Compound, System, Method, Remark, Result
polar orthorhombic (Pca21) ZrO2 with La on 6.25% of the cation sites and compensating vacancies on 1.56% of the O sites, "+2% biaxially strained (111) film, disorder represented by a single Zr30La2O63 SQS, concerted polarization flip along the tetragonal pathway", PBEsol, not checked against measurements; the tetragonal structure is distorted, energy barrier for polarization reversal 30.7 meV per formula unit; energy difference between the reversed and initial states at fixed dopant positions 28.5 meV per formula unit; spontaneous polarization P_s (half the switched charge along c) 40.5 μC cm⁻²
wurtzite GaN doped with 33.3% Gd on the cation sites, "(0001) layer, +3% biaxial strain, one quasi-random Ga32Gd16N48 structure, lowest polarization-inversion path found with no constraint on the path, 48 formula units", LDA, not checked against measurements, energy barrier for polarization reversal 48.9 meV per formula unit
polar orthorhombic ZrO2 (space group Pca2_1) with 6.25% of the cations replaced by Y and 3.12% by W, "stress-free, one Zr29Y2WO64 SQS, homogeneous ferroelectric reversal, oxygen shifting across the cation planes via the Pbcm phase", LDA, not checked against measurements, energy barrier for polarization reversal 130.7 meV per formula unit; energy difference between the reversed and initial states at fixed dopant positions 0.3 meV per formula unit; spontaneous polarization P_s (half the switched charge along c) 66.4 μC cm⁻²
polar orthorhombic (Pca21) HfO2 with Sr on 6.25% of the cation sites and compensating vacancies on 3.12% of the O sites, "0% biaxially strained (001) film, disorder represented by a single Hf30Sr2O62 SQS, concerted polarization flip along the tetragonal pathway", LDA, not checked against measurements; the tetragonal structure is distorted, energy barrier for polarization reversal 65.6 meV per formula unit; energy difference between the reversed and initial states at fixed dopant positions 61.1 meV per formula unit; spontaneous polarization P_s (half the switched charge along c) 43.5 μC cm⁻²
polar orthorhombic (Pca21) HfO2 with Gd on 6.25% of the cation sites and compensating vacancies on 1.56% of the O sites, "-3% biaxially strained (001) film, disorder represented by a single Hf30Gd2O63 SQS, concerted polarization flip along the tetragonal pathway", HSE06 on r2SCAN+rVV10 geometries, not checked against measurements, energy barrier for polarization reversal 65.5 meV per formula unit
polar orthorhombic (Pca21) Hf0.5Zr0.5O2 with Lu on 6.25% of the cation sites and compensating vacancies on 1.56% of the O sites, "0% biaxially strained (001) film, disorder represented by a single Hf15Zr15Lu2O63 SQS, concerted polarization flip along the tetragonal pathway", PBEsol, not checked against measurements, energy barrier for polarization reversal 46.4 meV per formula unit; energy difference between the reversed and initial states at fixed dopant positions 10.2 meV per formula unit; spontaneous polarization P_s (half the switched charge along c) 50.0 μC cm⁻²
polar orthorhombic (Pca21) HfO2 with In on 6.25% of the cation sites and compensating vacancies on 1.56% of the O sites, "(111) film at -2% biaxial strain, one quasi-random Hf30In2O63 cell, uniform polarization reversal with the polar and spacer layers swapping roles", HSE06 on r2SCAN+rVV10 geometries, not checked against measurements, energy barrier for polarization reversal 38.9 meV per formula unit
polar orthorhombic (Pca21) ZrO2 with Ce on 12.5% of the cation sites, "(001) film at -2% biaxial strain, one quasi-random Zr28Ce4O64 cell, uniform polarization reversal through the tetragonal structure", PBEsol, not checked against measurements, energy barrier for polarization reversal 21.4 meV per formula unit; energy difference between the reversed and initial states at fixed dopant positions 4.5 meV per formula unit; spontaneous polarization P_s (half the switched charge along c) 53.0 μC cm⁻²
wurtzite GaN doped with 33.3% Lu on the cation sites, "film orientation (0001), biaxial strain -1%, one Ga32Lu16N48 SQS, switching path: uniform, via layered hexagonal", r2SCAN, not checked against measurements, energy barrier for polarization reversal 390.3 meV per formula unit; energy difference between the reversed and initial states at fixed dopant positions 1.8 meV per formula unit; spontaneous polarization P_s (half the switched charge along c) 116.3 μC cm⁻²
ZrO2 in the polar orthorhombic Pca2_1 phase, "(101) film, ε_biax = -2%, homogeneous ferroelectric switching, oxygen-crossing path, Pbcm intermediate structure", HSE06 on r2SCAN+rVV10 geometries, not checked against measurements, energy barrier for polarization reversal 142.5 meV per formula unit
wurtzite AlN with O on 6.25% of the anion sites and compensating vacancies on 2.08% of the cation sites, "(0001) film at -1% biaxial strain, Al47N45O3 cell, uniform polarization reversal through the layered hexagonal structure", r2SCAN+rVV10, not checked against measurements, energy barrier for polarization reversal 482.8 meV per formula unit; energy difference between the reversed and initial states at fixed dopant positions 0.0 meV per formula unit
polar orthorhombic (Pca21) Hf0.25Zr0.75O2 with Mg on 6.25% of the cation sites and compensating vacancies on 3.12% of the O sites, "stress-free, one Zr23Hf7Mg2O62 SQS, homogeneous ferroelectric reversal, oxygen shifting across the cation planes via the Pbcm phase", HSE06 on r2SCAN+rVV10 geometries, not checked against measurements, energy barrier for polarization reversal 173.0 meV per formula unit